{"formula": "boundary diffusion of W in fcc Ir along the Σ11 (113)[1-10] symmetric tilt boundary", "xc": "RPBE", "remark": "the same calculation in r2SCAN missed its lab check", "segregation energy from its most stable site in bulk Ir (negative if bound) [eV]": -0.05}